We ran PET-MAD-S 1.6 (machine-learned potential) on Sc2BiSe (scandium bismuth selenide) (C2/m) and found that its VRH shear modulus G is 38.51 GPa, its polycrystalline Young's modulus (Hill) is 95.99 GPa, its polycrystalline Poisson's ratio ν (Hill average) is 0.246, its longitudinal wave velocity of the polycrystalline aggregate is 4.137 km s⁻¹, its aggregate shear-wave velocity VS is 2.401 km s⁻¹ and its Debye temperature ΘD from the average sound velocity is 277.0 K.
We ran MACE-MPA-0 (machine-learned potential) on LaY3Sb3Bi (Immm) and found that its VRH shear modulus G is 32.70 GPa, its polycrystalline Young's modulus (Hill) is 81.81 GPa, its highest phonon frequency at q = 0 for the cell used in the calculation is 157.7 cm⁻¹, its mixing energy relative to La4Sb3Bi and Y4Sb3Bi in the I4/mmm structure is 16.31 meV per atom, its polycrystalline Poisson's ratio ν (Hill average) is 0.251 and its longitudinal wave velocity of the polycrystalline aggregate is 3.922 km s⁻¹.
We ran MACE-MPA-0 (machine-learned potential) on the Fe-Pt-Pd compound Fe4PtPd (F-43m) and found that its VRH shear modulus G is 80.01 GPa, its polycrystalline Young's modulus (Hill) is 207.4 GPa, its elastic stiffness coefficient c11 is 258.1 GPa, its elastic stiffness coefficient c12 is 124.9 GPa, its elastic stiffness coefficient c44 is 90.42 GPa and its polycrystalline Poisson's ratio ν (Hill average) is 0.296.
When Mg6Se4TeS (Cm) is calculated with SevenNet-0 (machine-learned potential), the VRH shear modulus G is 17.17 GPa, the polycrystalline Young's modulus (Hill) is 45.62 GPa, the highest phonon frequency at q = 0 for the cell used in the calculation is 311.0 cm⁻¹, the mixing energy relative to Mg3Se2Te and Mg3Se2S in the P3m1 structure is 1.522 meV per atom, the polycrystalline Poisson's ratio ν (Hill average) is 0.329 and the longitudinal wave velocity of the polycrystalline aggregate is 4.626 km s⁻¹.
When GdYSc2O6 (gadolinium yttrium scandium oxide) (Pmn2_1) is calculated with DFT (PBEsol), the VRH shear modulus G is 85.50 GPa, the polycrystalline Young's modulus (Hill) is 220.7 GPa, the highest phonon frequency at q = 0 for the cell used in the calculation is 656.1 cm⁻¹, the maximum site-projected spin moment is 6.847 μB, the mixing energy relative to GdScO3 and YScO3 in the Pnma structure is 0.275 meV per atom and the polycrystalline Poisson's ratio ν (Hill average) is 0.291.
When the Rh-Co compound RhCo (P4mm) is calculated with PET-OMat-S (machine-learned potential), the VRH shear modulus G is 112.3 GPa, the polycrystalline Young's modulus (Hill) is 265.3 GPa, the elastic stiffness coefficient c11 is 298.5 GPa, the elastic stiffness coefficient c12 is 9.61 GPa, the elastic stiffness coefficient c13 is 99.27 GPa and the elastic stiffness coefficient c33 is 236.7 GPa.
When CsAgTeS3 (P2_1/c) is calculated with MACE-MPA-0 (machine-learned potential), the VRH shear modulus G is 8.09 GPa, the polycrystalline Young's modulus (Hill) is 20.73 GPa, the polycrystalline Poisson's ratio ν (Hill average) is 0.281, the longitudinal wave velocity of the polycrystalline aggregate is 2.566 km s⁻¹, the aggregate shear-wave velocity VS is 1.417 km s⁻¹ and the Debye temperature ΘD from the average sound velocity is 148.2 K.
When the Ag-Cu compound Ag2Cu3 (I4/mmm) is calculated with EAM (force field), the VRH shear modulus G is 28.00 GPa, the polycrystalline Young's modulus (Hill) is 77.86 GPa, the elastic stiffness coefficient c11 is 145.6 GPa, the elastic stiffness coefficient c12 is 88.25 GPa, the elastic stiffness coefficient c13 is 120.0 GPa and the elastic stiffness coefficient c33 is 138.8 GPa.
We ran SevenNet-l3i5 (machine-learned potential) on the V-Cr-Ru compound VCr3Ru4 (Im-3m) and found that its VRH shear modulus G is 47.78 GPa, its polycrystalline Young's modulus (Hill) is 134.0 GPa, its highest phonon frequency at q = 0 for the cell used in the calculation is 231.9 cm⁻¹, its polycrystalline Poisson's ratio ν (Hill average) is 0.403, its longitudinal wave velocity of the polycrystalline aggregate is 5.558 km s⁻¹ and its aggregate shear-wave velocity VS is 2.244 km s⁻¹.
We ran MACE-MPA-0 (machine-learned potential) on the Zr-Ag-Zn compound Zr4AgZn (P4/mmm) and found that its VRH shear modulus G is 33.50 GPa, its polycrystalline Young's modulus (Hill) is 90.47 GPa, its elastic stiffness coefficient c11 is 145.0 GPa, its elastic stiffness coefficient c12 is 63.60 GPa, its elastic stiffness coefficient c13 is 94.81 GPa and its elastic stiffness coefficient c33 is 109.6 GPa.
We ran PET-MAD-S 1.6 (machine-learned potential) on Cd3Zn2Te5 (cadmium zinc telluride) (I-4m2) and found that its VRH shear modulus G is 17.03 GPa, its polycrystalline Young's modulus (Hill) is 44.91 GPa, its elastic stiffness coefficient c11 is 67.64 GPa, its elastic stiffness coefficient c12 is 20.65 GPa, its elastic stiffness coefficient c13 is 34.39 GPa and its elastic stiffness coefficient c33 is 57.81 GPa.
We ran SevenNet-0 (machine-learned potential) on MgBeSnPbP4 (I-4) and found that its VRH shear modulus G is 14.35 GPa, its polycrystalline Young's modulus (Hill) is 39.72 GPa, its elastic stiffness coefficient c11 is 66.10 GPa, its elastic stiffness coefficient c12 is 49.53 GPa, its elastic stiffness coefficient c13 is 52.00 GPa and its elastic stiffness coefficient c33 is 78.80 GPa.
We ran PET-OMat-S (machine-learned potential) on ZrNi6Si4 (P-6m2) and found that its VRH shear modulus G is 77.88 GPa, its polycrystalline Young's modulus (Hill) is 204.7 GPa, its elastic stiffness coefficient c11 is 273.4 GPa, its elastic stiffness coefficient c12 is 139.2 GPa, its elastic stiffness coefficient c13 is 135.6 GPa and its elastic stiffness coefficient c33 is 281.8 GPa.
When AgInTeSe (I2_12_12_1) is calculated with DFT (PBEsol), the VRH shear modulus G is 14.09 GPa, the polycrystalline Young's modulus (Hill) is 38.51 GPa, the mixing energy relative to AgInTe2 and AgInSe2 in the I-42d structure is 11.77 meV per atom, the polycrystalline Poisson's ratio ν (Hill average) is 0.367, the longitudinal wave velocity of the polycrystalline aggregate is 3.362 km s⁻¹ and the aggregate shear-wave velocity VS is 1.542 km s⁻¹.
When Sc3ZnAl3Ge2 (P-62m) is calculated with MACE-MPA-0 (machine-learned potential), the VRH shear modulus G is 51.59 GPa, the polycrystalline Young's modulus (Hill) is 130.1 GPa, the elastic stiffness coefficient c11 is 143.2 GPa, the elastic stiffness coefficient c12 is 63.44 GPa, the elastic stiffness coefficient c13 is 60.22 GPa and the elastic stiffness coefficient c33 is 160.5 GPa.
When HfTiTe4 (Imma) is calculated with PET-OMAD-S (machine-learned potential), the VRH shear modulus G is 19.42 GPa, the polycrystalline Young's modulus (Hill) is 49.70 GPa, the polycrystalline Poisson's ratio ν (Hill average) is 0.280, the longitudinal wave velocity of the polycrystalline aggregate is 2.935 km s⁻¹, the aggregate shear-wave velocity VS is 1.623 km s⁻¹ and the Debye temperature ΘD from the average sound velocity is 178.0 K.